r2SCAN+rVV10 gives anion-site S-doped P21/c monoclinic Hf₀.₅Zr₀.₅O₂ at 1.56% of anion sites (0 GPa, Hf₁₆Zr₁₆O₆₃S quasirandom supercell, single configuration) (remark: not checked against measurements) a VRH bulk modulus of 179 GPa and a Hill shear modulus, G_H of 100 GPa.